Simulation summary

* BaAl₂O₄ (barium aluminate) [Pnma]: DFT-r2SCAN volumetric mass density 5.03 g/cm³, energy relative to the most stable decomposition products 318 meV atom⁻¹, energy of cohesion 5.95 eV atom⁻¹; vs observed: BaAl2O4 (P63): density = 3.99 g/cm³
* La₂CrO₆ [C2/c]: HSE06 with spin-orbit coupling where it matters, at 300 K conduction-band DOS effective mass from HSE06 6.85 mₑ
* RbAuSn3 [I4mm], (001) surface: DFT-r2SCAN surface energy per unit area 0.42 J m⁻²
* Sm₃Pd₇Ga₄ [Immm]: DFT-r2SCAN heat of formation -0.85 eV atom⁻¹
* MgTi₂O₅ (magnesium dititanate) [C2/c]: r²SCAN+U volumetric mass density 3.93 g/cm³, energy relative to the most stable decomposition products 22 meV atom⁻¹; vs observed: MgTi2O5 (Cmcm): density = 3.66 g/cm³
* Cd₃BeSe₄ [P4̄3m]: HSE06+D3 computed minimum direct energy gap 2.22 eV, bandgap calculated with spin–orbit coupling (SOC) 2.09 eV, volumetric mass density 5.65 g/cm³, energy relative to the most stable decomposition products 40 meV atom⁻¹
* Ag₂BeSnS₄ [I4̄2m]: a fit to the RPA's screening (on r²SCAN's bands) range-separation parameter 1.27 Å⁻¹
* V₄Cr₅ [I4/mmm]: DFT-r2SCAN volumetric mass density 6.73 g/cm³, energy relative to the most stable decomposition products 55 meV atom⁻¹, energy of cohesion 3.96 eV atom⁻¹, density of states at the Fermi level 0.94 per eV per atom